First-principles data

harmonic transition-state theory on rev-vdW-DF2 run on reaction Ti(CH3)2Cp2* → Ti(CH3)2(Cp)* + (Cp)* on Si-terminated C49-TiSi2(021) (axes a < c < b) (remark: this method missed its lab check on barriers; the path may rise further; the barrier may be far too high, as the path may not begin at the reactant's lowest pose; only an estimate, as no saddle converged) finished: log₁₀ of the forward rate constant kf (s⁻¹) at 200 °C = -1.0, log₁₀ of the forward rate constant kf (s⁻¹) at 300 °C = 1.6, log₁₀ of the forward rate constant kf (s⁻¹) at 400 °C = 3.5, log10(k_rev/s⁻¹) at 300 °C, per site at unit coverages = 0.3, log10 of the reaction probability per incident gas molecule at 300 °C = -6.1
GGA-PBEsol run on monolayer NbOCl2 (NbOI2 type), at -1% biaxial strain, relaxed from a polar start (remark: not checked against measurements) finished: 2D stress σ along the M–O–M chain axis, positive for tension = -1.24 N/m, in-plane 2D stress along the halogen-bridged direction (positive = tensile) = -0.73 N/m
GGA-PBEsol run on monoclinic (P21/c) Hf0.5Zr0.5O2 with Ba on 3.12% of the cation sites and Ta on 6.25% of the cation sites, stress-free, one quasi-random Zr15Hf14Ta2BaO64 cell (remark: not checked against measurements) finished: relative energy (polar Pca2_1 phase = 0) = -48.3 meV per formula unit
LAK on r²SCAN geometries run on amorphous oxide with a metal composition of In:Ga:Zn = 3:2:1, O atom (bonded to 1 In and 2 Ga; 2.75 Å from the defect) at an O vacancy holding one H (charge +1; as H on metal; the missing O was bonded to 2 In and 2 Ga; nearest metals Ga at 1.8 Å, Ga at 2.1 Å, In at 2.5 Å, In at 2.6 Å and In at 3.6 Å) (remark: such values missed their lab check; a learned potential made the glass) finished: ¹⁷O quadrupole coupling constant (C_Q) = 3.68 MHz
LAK on r²SCAN geometries run on rhombohedral (R3m) InGaZnO4 in which 4% of the In is replaced by W ([W] = 4.9×10²⁰ cm⁻³), crystal with Ga and Zn in separate layers, periodic array of neutral dopants, at the undoped r2SCAN lattice, site symmetry 3m, no spin-orbit coupling (remark: not checked against measurements; dopant states pin the Fermi level, so the carrier count is an estimate) finished: W share of the CB edge = 6.4 %, Ec(minority spin) − Ec(majority spin) = 0.049 eV
LAK on r²SCAN geometries run on amorphous oxide with a metal composition of In:Ga:Zn = 2:3:1, In atom (with a share of the trapped electrons; neighbours O at 2.21, 2.26, 2.50 and 2.52 Å; nearest metal In at 2.91 Å; 2.82 Å from the defect) at interstitial H (charge -1; as a hydroxyl; nearest metals Ga at 2.3 Å, Ga at 2.3 Å, Ga at 2.7 Å, In at 2.8 Å and In at 2.9 Å) (remark: such values missed their lab check, which had only other elements; a learned potential made the glass; metals trap two of the electrons, and in HSE06 such forms are almost never as stable as charge +1) finished: quadrupole coupling constant C_Q of ¹¹⁵In = -349 MHz, EFG tensor asymmetry = 0.14
ωB97X-D3(BJ) run on intermediate of the gas-phase ligand exchange Ir(EtCp)(CO)2 + AlCl3 → IrCl(CO)2 + Al(EtCp)Cl2, singlet, with both the old and the new bonds finished: entropy difference ΔS vs. free reactants (298 K, 1 bar) = -179.0 J/(mol K), sum of Hirshfeld charges on the atoms of the first reactant = 0.18 e
r²SCAN on HSE06 geometries run on hexagonal GeO2, Y-on-Ge substitution, charge 0, spin 1/2, about C1 symmetry, nucleus: Ge with 4 O at 1.70 to 1.77 Å, 4.03 Å from the atom with the most spin (remark: a lower, rearranged state exists; the isotropic part lacks core polarization) finished: a_iso(⁷³Ge) = 2.96 MHz, anisotropic ⁷³Ge hyperfine coupling constant b (A∥ = a + 2b) = -0.10 MHz
r²SCAN with semicore states run on amorphous Ga-Zn-O with Ga:Zn = 5:1, O atom (bonded to 2 Ga and 2 Zn at 1.85 to 2.48 Å), defect-free, quenched sample 6 (remark: such values missed their lab check; a learned potential made the glass) finished: ¹⁷O quadrupole coupling constant (C_Q) = 4.77 MHz
rev-vdW-DF2 run on reaction Rh(acac)(cod)* → Rh(cyclo[CCH2CH2CHCHCH2CH2CH])(acac)* + H* on Rh(211) precovered with 7.9 NH per nm², 1.78 nm² cell, acac: acetylacetonate, cod: 1,5-cyclooctadiene (remark: this method missed its lab check on clean surfaces' barriers; the surface itself rearranges; the layer rearranges into a higher form than its reference, and a lower one may exist; the clean surface was searched harder than the layer; it binds differently on the clean surface) finished: ETS(covered) − ETS(clean), both relative to the gas phase = 3.21 eV
PBEsol on r²SCAN geometries run on β-Si3N4(0001), bare and reconstructed, one impact of a neutral 5 eV O atom, incident along the normal, on a line that passes 1.78 Å from N 0.8 Å below the top and 0.46 Å from Si 1.9 Å below the top, slab at 0 K, at the moment of the greatest force on the projectile (remark: not checked against measurements; one trajectory, not a mean) finished: P.E. w.r.t. the resting slab and a non-interacting projectile = 2.70 eV
r²SCAN run on N diffusion along the coincidence interface of Rh(111) with TiN(001), matched at 16:11 surface cells, rotated by 4.3°, TiN strained by 2.4% and -0.8% (remark: this method missed its lab check; an idealized interface) finished: Em of interstitial N along [-101] = 1.21 eV, Em of interstitial N along [1-21] = 1.21 eV
r²SCAN run on single interstitial Ag atom in a-La2Si2O7, mean over cells' lowest sites (remark: not checked against measurements; a learned potential made the glass) finished: (2+/+) level relative to the valence band maximum = 0.47 eV, (+/−) level relative to the valence band maximum = 3.39 eV
HSE run on an O vacancy with added 2 H near the interface of amorphous HfO2 on amorphous SiO2, 2.7 Å into the amorphous HfO2 from interface 1 (remark: one site in one model; a metastable level; the passivant doesn't stay bonded at the defect; this method missed its lab check) finished: Et − Ev (+4/+3), a-HfO2 = 3.93 eV, Et − Ev (+3/+2), a-HfO2 = 1.33 eV
HSE run on V_Ga near the interface of SiO2 with the (1-100) face of GaN, 6.3 Å into the GaN from interface 1, at a site bonded to 4 N (remark: one site in one model; this method missed its lab check) finished: effective correlation energy U (negative for negative-U behavior), charge state -1 = 0.41 eV, effective correlation energy U (negative for negative-U behavior), charge state -2 = 0.51 eV
HSE06 on r²SCAN+rVV10 geometries run on wurtzite AlN with Si on 6.25% of the cation sites and compensating vacancies on 2.08% of the cation sites, (0001) film at +2% biaxial strain, one quasi-random Al44Si3N48 cell, lowest unconstrained path found for polarization reversal in 48 formula units finished: calculated band gap (at the transition state) = 3.98 eV